Simulation summary

compound	case	functional	²⁷Al quadrupolar coupling constant [MHz]	N↑ − N↓ in the atom's Voronoi cell [electrons]
wurtzite aluminum nitride	Ca-on-Al substitution (CaAl), charge +1, spin 1, about Cs symmetry, nucleus: Al with 4 N at 1.86 to 1.91 Å, 1.91 Å from the atom with the most spin, mean of 2 alike	DD-PBE0 on HSE06 geometries	6.58	-0.004